Simulation summary

tetragonal Mg2Rh3In (#123), (110) surface, film 8.9 angstroms in thickness by PET-MAD-S 1.6 (machine-learned potential) → γ_surf 1.69 J/m²
tetragonal TaNi4P2 (#136), (001) surface, film 8.7 angstroms in thickness by MACE-MPA-0 (machine-learned potential) → γ_surf 1.88 J/m²
orthorhombic Ta5Ru6Ni (#71), (001) surface, film 12.8 angstroms in thickness by DFT (r2SCAN) → γ_surf 2.72 J/m²
hexagonal SrPt2Si (#180), (11-20) surface, film 7.2 angstroms in thickness by hybrid DFT (HSE06) (remark: doubtful: it includes the strain energy of another functional's geometry) → γ_surf 1.40 J/m²
orthorhombic TiCoAl (#63), (010) surface, film 10.4 angstroms in thickness by DFT (PBEsol) → γ_surf 1.71 J/m²
orthorhombic Ti3Co (#44), (100) surface, film 7.1 angstroms in thickness by SevenNet-0 (machine-learned potential) (remark: doubtful) → γ_surf 2.02 J/m²
tetragonal Fe3Co2 (#139), (001) surface, film 7.0 angstroms in thickness by DFT (r2SCAN) (remark: doubtful: it includes the strain energy of another functional's geometry) → γ_surf 2.80 J/m²
Hf3TiIn (Cmcm), (110) surface, 8.1 Å film by vdW-DF3-opt2 (remark: doubtful: it includes the strain energy of another functional's geometry) → γ_surf 1.94 J/m²
monoclinic CoCrP2 (#11), (010) surface, film 10.7 angstroms in thickness by MS-B86bl (remark: doubtful: it includes the strain energy of another functional's geometry) → γ_surf 1.87 J/m²
orthorhombic Ga3NP2 (#44), (010) surface, film 16.4 angstroms in thickness by r2SCAN+rVV10 → γ_surf 1.07 J/m²
tetragonal FePt4Ni4 (#139), (110) surface, film 11.1 angstroms in thickness by MACE-MPA-0 (machine-learned potential) → γ_surf 1.78 J/m²
orthorhombic Ba6Au2Al (#69), (100) surface, film 11.4 angstroms in thickness by DFT (LDA) (remark: doubtful: it includes the strain energy of another functional's geometry) → γ_surf 0.64 J/m²
Cs2MnF2Cl4 (I4/mmm), (100) surface, 10.3 Å film by r2SCAN+rVV10 (remark: doubtful: it includes the strain energy of another functional's geometry) → γ_surf 0.18 J/m²
monoclinic SrV2O6 (#15), (001) surface, film 5.6 angstroms in thickness by PET-OMat-S (machine-learned potential) → γ_surf 0.32 J/m²
Au3Bi5Sb (P31m), (10-10) surface, 11.7 Å film by PET-OMat-S (machine-learned potential) → γ_surf 0.38 J/m²
cubic MgPtCuIn (#216), (110) surface, film 6.7 angstroms in thickness by DFT (LDA) (remark: doubtful: it includes the strain energy of another functional's geometry) → γ_surf 1.41 J/m²
orthorhombic MgY2 (#63), (001) surface, film 10.8 angstroms in thickness by DFT (PBEsol) → γ_surf 1.04 J/m²
rhombohedral HgGe2S2 (#166), (11-20) surface, film 7.1 angstroms in thickness by SCAN+rVV10 (remark: doubtful: it includes the strain energy of another functional's geometry) → γ_surf 0.39 J/m²
tetragonal Hf5Zn3 (#123), (110) surface, film 4.5 angstroms in thickness by DFT (PBEsol) → γ_surf 1.97 J/m²
PdAg4Zn5 (P4/mmm), (101) surface, 9.1 Å film by HSE12s (remark: doubtful: it includes the strain energy of another functional's geometry) → γ_surf 1.14 J/m²
tetragonal Zr2N2O (#139), (101) surface, film 3.8 angstroms in thickness by DFT (PBEsol) → γ_surf 0.97 J/m²
monoclinic Pd8Al2Sb (#12), (100) surface, film 19.8 angstroms in thickness by DFT (PBEsol) → γ_surf 1.79 J/m²
trigonal ZrNbAlC (#164), (11-20) surface, film 8.0 angstroms in thickness by DFT (r2SCAN) → γ_surf 2.30 J/m²
tetragonal CaMgLaAg (#99), (110) surface, film 8.0 angstroms in thickness by PET-MAD-S 1.6 (machine-learned potential) → γ_surf 0.74 J/m²
monoclinic ordered In0.6Al0.4P0.8As0.2 (#5), (100) surface, film 18.2 angstroms in thickness by DFT (r2SCAN) → γ_surf 1.54 J/m²
rhombohedral W6Ag (#148), (10-10) surface, film 10.3 angstroms in thickness by DFT (r2SCAN) → γ_surf 2.82 J/m²
trigonal MgPb2S3 (#164), (10-10) surface, film 13.8 angstroms in thickness by DFT (PBEsol) → γ_surf 0.53 J/m²
trigonal FeCoNi2 (#164), (11-20) surface, film 3.7 angstroms in thickness by hybrid DFT (HSE06) (remark: doubtful: it includes the strain energy of another functional's geometry) → γ_surf 1.59 J/m²
orthorhombic Co4Ni3 (#71), (110) surface, film 8.0 angstroms in thickness by DFT (PBEsol) → γ_surf 2.45 J/m²
Zr2CoNiSb2 (I-42d), (110) surface, 4.3 Å film by r2SCAN+rVV10 → γ_surf 1.74 J/m²
TiIrP (P-62m), (10-10) surface, 21.5 Å film by DFT (PBEsol) → γ_surf 2.50 J/m²
orthorhombic Sr2Pd2Ga (#71), (100) surface, film 6.5 angstroms in thickness by MACE-MPA-0 (machine-learned potential) → γ_surf 0.67 J/m²